When Bi1 La1 Sb2 in No. 123 is calculated with r2SCAN+rVV10, the atomic volume is 29.1 Å³ per atom.
When At2 Pb1 in No. 166 is calculated with r2SCAN+rVV10, the atomic volume is 44.8 Å³ per atom.
We ran r2SCAN+rVV10 on Rb4AuI2Br in P2/m and found that its atomic volume is 44.3 Å³ per atom.
When ScNi5P2 in Immm is calculated with r2SCAN meta-GGA, the atomic volume is 12.1 Å³ per atom.
We ran r2SCAN meta-GGA on Al1 Pd6 V1 in No. 123 and found that its atomic volume is 14.5 Å³ per atom.
When HfTaIr in Pmmn is calculated with r2SCAN meta-GGA, the atomic volume is 18.1 Å³ per atom.
When Ag2 Cl9 Cs3 Pu1 in No. 164 is calculated with r2SCAN+U, the atomic volume is 30.7 Å³ per atom.
When Bi3 In4 in No. 148 is calculated with r2SCAN+rVV10, the atomic volume is 29.6 Å³ per atom.
When ZrMnNi6 in P4/mmm is calculated with r2SCAN meta-GGA, the atomic volume is 12.1 Å³ per atom.
When Cr3 F9 Rb1 in No. 191 is calculated with r2SCAN+U, the atomic volume is 14.3 Å³ per atom.
We ran r2SCAN+rVV10 on Ga1 Ir1 Sr2 in No. 160 and found that its atomic volume is 32.4 Å³ per atom.
We ran r2SCAN+rVV10 on C$_{12}$H$_{10}$Cl$_3$P in No. 15 and found that its atomic volume is 11.5 Å³ per atom.
We ran r2SCAN+rVV10 on CsKAs2 in Amm2 and found that its atomic volume is 34.8 Å³ per atom.
We ran r2SCAN+U+rVV10 on KSn2VF8 in P-1 and found that its atomic volume is 15.5 Å³ per atom.
When B4 Lu1 Ni1 in No. 55 is calculated with r2SCAN meta-GGA, the atomic volume is 9.2 Å³ per atom.
When SrNiPdAs2 in I-4m2 is calculated with r2SCAN meta-GGA, the atomic volume is 18.8 Å³ per atom.
When Ba12Ag6N in R-3 is calculated with r2SCAN meta-GGA, the atomic volume is 43.2 Å³ per atom.
When Tl2HgI8 in C2/m is calculated with r2SCAN+rVV10, the atomic volume is 41.8 Å³ per atom.
When RbNa(O2)2 in P-1 is calculated with r2SCAN meta-GGA, the atomic volume is 16.9 Å³ per atom.
We ran r2SCAN meta-GGA on LaYPt2Si2 in P-3m1 and found that its atomic volume is 21.2 Å³ per atom.
When Ca2 Ce1 O4 in No. 55 is calculated with r2SCAN meta-GGA, the atomic volume is 14.5 Å³ per atom.
We ran r2SCAN meta-GGA on La3 Pt5 Si1 in No. 74 and found that its atomic volume is 20.9 Å³ per atom.
We ran r2SCAN meta-GGA on Ca1 Li2 O6 Pu1 in No. 148 and found that its atomic volume is 12.7 Å³ per atom.
When ZrTi3C2Sb2 in P3m1 is calculated with r2SCAN meta-GGA, the atomic volume is 15.7 Å³ per atom.